| Formula | Space group | Case | Method | Remark | net spin moment [μB/atom] |
|---|---|---|---|---|---|
| L12 MnPt3 | Pm-3m | (311) surface, 5.8 Å film | r2SCAN | - | 1.2 |
| intermetallic Fe2Pd8Al(001) surface | C2/m | 5.8 Å thick film | r2SCAN | - | 0.8 |
| intermetallic Fe2Ni3Cu | P4/mmm | - | LDA | - | 1.2 |
| intermetallic Fe4Co3 | I4/mmm | - | r2SCAN | - | 2.4 |
| intermetallic WRh2Co | - | thin (100)-oriented layer, t_film ≈ 8 Å, surface ∥ parent {0001}_hex, Mo replacing the outermost Co | r2SCAN | - | 0.2 |
| intermetallic IrCo3(11-20) surface | P-6m2 | 3.9 Å thick film | r2SCAN | - | 1.5 |
| VO2 (vanadium oxide) | Cmcm | (010) facet, 10.4 Å thick film | HSE06 | - | 0.3 |
| PdNiCu2 | R-3m | (11-20) surface, 7.8 Å film | v2-sregTM | - | 0.1 |
| SrCuCo2F8 (strontium copper cobalt fluoride) | Cmmm | (010) facet, 7.2 Å thick film | HISS | - | 0.6 |
| CaCoPdGe2 | I-4m2 | (100) surface, 6.1 Å film | HSE06 | doubtful | 0.3 |
| intermetallic CoPdNi2(11-20) surface | P3m1 | 3.9 Å thick film | PBEsol | - | 0.9 |
| NbNiSi2 (niobium nickel silicide) | P4/nmm | - | r2SCAN | - | 0.1 |
| intermetallic FeIrPt6(100) surface | I4/mmm | 5.8 Å thick film | PBEsol | - | 0.5 |
| Pt3Ni7 | Pmm2 | (110) surface, 8.4 Å film | PBEsol | - | 0.6 |
| zircon-type VTmO4 | - | - | PBEsol | - | 0.3 |
| intermetallic CoPt2 | Cmcm | - | PBEsol | - | 0.8 |
| intermetallic Co4PtNi | P6/mmm | - | r2SCAN | - | 1.5 |
| intermetallic MnRh3Ga2(11-20) surface | P-3m1 | 8.5 Å thick film | HSE06 | - | 0.8 |
| intermetallic NiAl5 | - | thin (110)-oriented layer, ≈8 Å thick, Al → Co substitution at the outermost Al sites | HSE06 | - | 0.7 |
| intermetallic MnPtAl(11-20) surface | P63/mmc | 4.3 Å thick film | r2SCAN | - | 1.4 |
| intermetallic ZrScCo4Al2 | P4/mmm | - | WC | - | 0.1 |
| Fe3Ni2 | Pmna | (001) surface, 11.3 Å film | BEEF-vdW | - | 1.9 |
| intermetallic Co2Pd2Ni(110) surface | I4mm | 5.5 Å thick film | HSEsol | - | 1.1 |
| intermetallic Ni10Au2InCo3 | Pmmm | - | r2SCAN | - | 0.8 |
| U2N2Te(101) surface | I4/mmm | 11.0 Å thick film | mBEEF | - | 0.8 |
| Mn3Co3Si2 (manganese cobalt silicide) | R3m | (11-20) facet, 5.9 Å thick film | r2SCAN | - | 1.8 |
| intermetallic Nb2Co3Cu(010) surface | Ama2 | 8.2 Å thick film | r2SCAN | - | 0.9 |
| intermetallic Fe3Al(100) surface | I4/mmm | 10.0 Å thick film | GAM | - | 1.9 |
| FeCr2Se4 (iron chromium selenide) | C2/m | - | HSE12 | - | 1.4 |
| intermetallic Co3GaAl2In | C2/m | - | vdW-DF2 | - | 0.1 |
| intermetallic Y3Co2Zn(110) surface | P4/mmm | 4.7 Å thick film | PBEsol+SOC | - | 0.1 |
| Cs2RbMnO4 (cesium rubidium manganese oxide) | Imm2 | (100) facet, 9.4 Å thick film | r2SCAN | - | 0.2 |